First-principles data

We ran r²SCAN+rVV10 on Al₄NiCoRu₂ [P4mm] and found that its density of states N(E) averaged over approximately E_F ± 0.2 eV is 0.520 states/eV per atom.
We ran r²SCAN on PtNi₅Co₄ [Amm2] and found that its density of states N(E) averaged over approximately E_F ± 0.2 eV is 0.787 states/eV per atom, its spin polarisation near the Fermi level is -63.38 % and its maximum site-projected spin moment is 2.018 μB.
When Au₃Co₂Ti₃ [P6̄2m] (at 2 GPa) is calculated with PBEsol, the density of states N(E) averaged over approximately E_F ± 0.2 eV is 0.757 states/eV per atom.
We ran SOGGA on NbTaCaBaO₆ [F4̄3m] (+3% uniaxial strain along [001]) and found that its density of states N(E) averaged over approximately E_F ± 0.2 eV is 0.253 states/eV per atom, its E_strain is 11.08 meV atom⁻¹ and its uniaxial stress σ (positive in tension) is 8.932 GPa.
When RhRbCs₂O₆ [Fm3̄m] (-1% biaxial strain in the (001) plane) is calculated with r²SCAN (remark: doubtful: the average over energy may be far from the value at the Fermi level itself, and can even change the other way), the density of states N(E) averaged over approximately E_F ± 0.2 eV is 1.202 states/eV per atom.
When TiZrVTe6 [Cm] (-0.8% biaxial strain in the (001) plane) is calculated with rVV10, the density of states N(E) averaged over approximately E_F ± 0.2 eV is 0.600 states/eV per atom, the spin polarisation near the Fermi level is 56.82 %, the maximum site-projected spin moment is 1.572 μB, the E_strain is 0.784 meV atom⁻¹ and the average in-plane stress (tensile positive) is -0.594 GPa.
We ran BEEF-vdW on Ta₃Hf [Fm3̄m] and found that its density of states N(E) averaged over approximately E_F ± 0.2 eV is 1.577 states/eV per atom and its avg. Fermi velocity v_F is 4.546 10⁵ m/s.
We ran LDA on Zr2Pb [I4/mcm] and found that its density of states N(E) averaged over approximately E_F ± 0.2 eV is 0.570 states/eV per atom.
We ran HSE06 on ScIrCoGe [F-43m] and found that its density of states N(E) averaged over approximately E_F ± 0.2 eV is 0.256 states/eV per atom, its spin polarisation near the Fermi level is 66.30 % and its maximum site-projected spin moment is 1.581 μB.
We ran LAK on Al₂PtTi₆ [P6̄2m] and found that its density of states N(E) averaged over approximately E_F ± 0.2 eV is 0.809 states/eV per atom.
When RhNi7 [Fm-3m] (-2.4% biaxial strain in the (001) plane, other dimensions held) is calculated with LDA, the density of states N(E) averaged over approximately E_F ± 0.2 eV is 1.751 states/eV per atom, the spin polarisation near the Fermi level is -44.54 %, the maximum site-projected spin moment is 0.710 μB, the magnetocrystalline anisotropy energy E_MCA (positive favors an easy axis) is -0.012 meV atom⁻¹, the magnetocrystalline anisotropy energy density (positive for an easy axis) is -0.195 MJ/m³ and the element-resolved orbital moment for the most magnetic element is 0.036 μB.
When Cu₃AsSe₄ [Pm] (on the lattice of Cu3AsS4) is calculated with PBEsol, the density of states N(E) averaged over approximately E_F ± 0.2 eV is 0.527 states/eV per atom.
We ran r²SCAN on CuNi₂Co₃ [P4mm] and found that its density of states N(E) averaged over approximately E_F ± 0.2 eV is 0.756 states/eV per atom, its spin polarisation near the Fermi level is -66.50 % and its maximum site-projected spin moment is 1.989 μB.
We ran PBEsol on Hf2NbIn [Cmcm] and found that its density of states N(E) averaged over approximately E_F ± 0.2 eV is 0.886 states/eV per atom, its arithmetic mean of the Voigt and Reuss shear moduli is 49.38 GPa, its E_VRH is 131.0 GPa, its VRH Poisson's ratio is 0.326, its aggregate compressional wave velocity V_P is 4.044 km/s and its transverse acoustic velocity v_T in polycrystalline form is 2.054 km/s.
We ran PBEsol on Al₄N₂AsSb [P3m1] and found that its density of states N(E) averaged over approximately E_F ± 0.2 eV is 0.273 states/eV per atom.
When AgZrLaN [Cmcm] is calculated with PBEsol, the density of states N(E) averaged over approximately E_F ± 0.2 eV is 0.647 states/eV per atom.
When Sn₂Ni₃Co [P3̄m1] (-1.2% biaxial strain in the (0001) plane) is calculated with r²SCAN, the density of states N(E) averaged over approximately E_F ± 0.2 eV is 0.643 states/eV per atom, the E_strain is 5.061 meV atom⁻¹ and the average in-plane stress (tensile positive) is -5.166 GPa.
When CoFe₃Ta₂ [R3̄m] (spins 120° order) is calculated with PBEsol, the density of states N(E) averaged over approximately E_F ± 0.2 eV is 1.454 states/eV per atom, the maximum site-projected spin moment is 0.517 μB and the energy referenced to the calculation started from parallel spins is 43.23 meV per Fe atom.
When Sn₂Ba [P6/mmm] is calculated with PBEsol, the density of states N(E) averaged over approximately E_F ± 0.2 eV is 0.486 states/eV per atom, the C11 is 51.84 GPa, the C12 is 54.29 GPa, the C13 is 14.07 GPa, the C33 is 40.96 GPa and the C44 is 20.19 GPa.
We ran MGGAC on Al₅Cu₂Ag₂Ni [Cm] and found that its density of states N(E) averaged over approximately E_F ± 0.2 eV is 0.233 states/eV per atom.
When PtU [Cmcm] (+1.2% biaxial strain in the (001) plane) is calculated with TM, the density of states N(E) averaged over approximately E_F ± 0.2 eV is 1.983 states/eV per atom, the avg. Fermi velocity v_F is 1.549 10⁵ m/s and the spin polarisation near the Fermi level is 47.04 %.
When In2Se [Fmm2] is calculated with rev-vdW-DF2, the density of states N(E) averaged over approximately E_F ± 0.2 eV is 0.258 states/eV per atom and the avg. Fermi velocity v_F is 6.659 10⁵ m/s.
When InNi₂La₂ [P4/mbm] (+1.2% biaxial strain in the (100) plane) is calculated with r²SCAN, the density of states N(E) averaged over approximately E_F ± 0.2 eV is 0.687 states/eV per atom, the E_strain is 1.614 meV atom⁻¹ and the average in-plane stress (tensile positive) is 1.027 GPa.
We ran LDA on ZrMo3 [Immm] and found that its density of states N(E) averaged over approximately E_F ± 0.2 eV is 0.631 states/eV per atom and its avg. Fermi velocity v_F is 5.859 10⁵ m/s.